{"formula": "dimerized Si(100) (2×1) carrying 6.8 F atoms/nm² on former H sites of an adlayer of one H per dimer atom", "case": "recoil ejection of F from the surface, outermost F atom with 1 F-Si bond to the surface, recoil along the outward surface normal, 1.18 nm² cell, 0 K", "xc": "r2SCAN+rVV10 on r2SCAN geometries", "remark": "the same calculation in r2SCAN missed its lab check on differences between elements' cohesive energies", "single-point removal energy of neutral F with no geometry optimization [eV]": 5.76}
{"formula": "chlorine-terminated Si0.5Ge0.5 (100) in the 2×1 reconstruction with singly capped dimer atoms", "case": "recoil ejection of Cl from the surface, primary knock-on atom Cl, 0.11 Å deeper than the outermost atom, 1 Cl–Si bond to the slab, directed along the normal toward vacuum, 1.22 nm² cell, 0 K", "xc": "HSE06 on r2SCAN geometries", "remark": "not checked against measurements", "single-point removal energy of neutral Cl with no geometry optimization [eV]": 4.07}
{"formula": "β-Si3N4(0001) with NH2 and NH coverages of 6.0 and 6.0 nm⁻²", "case": "recoil ejection of NH2 from the surface, surface-normal impulse toward the vacuum on all of NH2, linked to the slab by 1 N–Si bond, its N located 0.86 Å below the uppermost atom, 1.50 nm² cell at 0 K", "xc": "HSE06 on r2SCAN geometries", "remark": "not checked against measurements", "E_removal (neutral NH2 to infinite separation, unrelaxed) [eV]": 4.82}
{"formula": "initially bare Cu(111), then modified (added Cl: 4.6 per nm²)", "case": "recoil ejection of CuCl from the surface, kick along the outward normal to the group CuCl as a whole with ligands that it shared with its neighbours, which has 9 Cu-Cu and 2 Cl-Cu bonds to the surface and whose Cu lies 1.82 Å below the highest atom, 0.66 nm² cell at 0 K", "xc": "DFT-r2SCAN", "remark": "this method missed its lab check on differences between elements' cohesive energies", "E_removal (neutral CuCl to infinite separation, unrelaxed) [eV]": 4.84}
{"formula": "amorphous SiO2 with free OH at a surface density of 1.4 groups/nm²", "case": "recoil ejection of H from the surface, outermost H atom with 1 H-O bond to the surface, recoil along the outward surface normal, 1.45 nm² cell, 0 K", "xc": "HSE06 on r2SCAN geometries", "remark": "not checked against measurements; a learned potential made the glass", "single-point removal energy of neutral H with no geometry optimization [eV]": 5.39}
{"formula": "initially bare TiN(100), then modified (added Cl: 2.8 per nm²)", "case": "recoil ejection of Cl from the surface, kick along the outward normal to the Cl atom, which has 1 Cl-Ti bond to the surface and is outermost, 0.71 nm² cell at 0 K", "xc": "DFT-r2SCAN", "remark": "not checked against measurements", "single-point removal energy of neutral Cl with no geometry optimization [eV]": 4.34}